First-principles data

| crystal | space group | case | method | remark | axial ⁹¹Zr hyperfine coupling b (A∥ = a + 2b) [MHz] |
|---|---|---|---|---|---|
| monoclinic ZrO₂ | No. 14 | Cd_Zr defect, charge -1, spin 1/2, about C1 symmetry, nucleus: Zr with 7 O at 2.06 to 2.29 Å, 2.15 Å from the atom with the most spin | PBEsol on HSE06 geometries | this charge is never the stable one; the isotropic part lacks core polarization | 0.41 |
| ZrHfO₄ | No. 7 | W_Hf defect, polar orthorhombic phase, Hf and Zr in alternate (001) planes, charge -2, spin 1, about C1 symmetry, nucleus: Zr with 7 O at 2.06 to 2.33 Å and 1 W at 2.87 Å, 2.87 Å from the atom with the most spin | HSE06 | hardly checked against measurements for such a metal; this charge is never the stable one; the isotropic part lacks core polarization | 1.99 |
| ZrSiO₄ | No. 141 | P_Si–V_Zr center, charge 0, spin 1/2, about C1 symmetry, nucleus: Zr with 8 O at 2.12 to 2.28 Å, 4.22 Å from the atom with the most spin | HSE06 | this charge is never the stable one; the isotropic part lacks core polarization | -0.15 |